Calculated properties

Compound, Symmetry, measured, Functional, Formation energy [eV per atom]
Co4RuAl, C2/m, -, r²SCAN, 0.1
CdZn2Se3, Cmc21, -, r2SCAN+rVV10, -0.8
hafnium tritelluride, P21/m, -, vdW-DF-cx, -0.6
RhPSe, P213, -, r²SCAN, -0.7
W15NiRu48, Fmm2, -, r²SCAN, 0.0
ZnBe3Te4, I-42m, -, r2SCAN+rVV10, -0.5
Ti2CuSi2, C2/m, -, r²SCAN, -0.6
LaIr3Ge2, P6/mmm, -, r²SCAN, -0.7
ThMn2Ge2, I4/mmm, -, r²SCAN, -0.6
Zr6ON2, P42/mnm, -, r²SCAN, -1.6
Y6WO12, R-3, formation enthalpy -6694 kJ/mol, r2SCAN+rVV10, -3.7
Sr24Hf3VO32, P4/mmm, -, HSEsol, -3.0
LiTaO2, P63/mmc, -, r²SCAN, -2.5
Li2Co3NbO8, R-3m, -, r2SCAN+rVV10, -2.0
Mg2CdZn2Te5, C2, -, r2SCAN+rVV10, -0.7
B-tantalum pentoxide, C2/c, Ta2O5 (phase not stated): formation enthalpy -489 kcal/mol (298 K), HSE, -2.9
NbFeAl, Amm2, -, r²SCAN, -0.3
Zr4BN, R-3m, -, r²SCAN, -0.8
GaSb15Br48, Cm, -, HSE06+D3, -0.6
Cs8Mg4CrO4(SeO4)7·24H2O, P1, -, r²SCAN, -1.3
KLiZnP2O7, P21/c, -, r²SCAN, -2.4
AlC3NS2Cl5, P-1, -, r2SCAN+rVV10, -0.6
La3CuSiS7, P63, -, r2SCAN+rVV10, -1.9
potassium metaantimonate, Fd-3m, -, r2SCAN+rVV10, -1.8